Simulation summary

When Re_5/α-Al$_2$O$_3$(0001) (clean surface) (adsorbed without reacting with the surface) is calculated with PBEsol (remark: the same calculation in r2SCAN+rVV10 missed its lab check; the flat form isn't level), the energy of the heaped or upright form less the flat-lying form is -0.70 eV.
We ran PBEsol on a 6-atom Co cluster on bare GaN(10-10) (unreacted with the surface) (remark: the same calculation in r2SCAN+rVV10 missed its lab check; the flat form isn't level) and found that its energy of the heaped or upright form less the flat-lying form is 0.04 eV.
We ran PBEsol on a 6-atom magnesium nucleus on the surface of monolayer WSe$_2$ (adsorbed without reacting with the surface) (remark: the same calculation in r2SCAN+rVV10 missed its lab check; rests on an intact structure that is metastable against reacting with the surface) and found that its energy of the heaped or upright form less the flat-lying form is 0.21 eV.
When a 4-atom Al cluster on the bare m-HfO$_2$(-111) surface (adsorbed without reacting with the surface) is calculated with HSE06+D3(BJ)//r2SCAN+rVV10 (remark: the same calculation in r2SCAN+rVV10 missed its lab check), the energy of the heaped or upright form less the flat-lying form is 0.26 eV.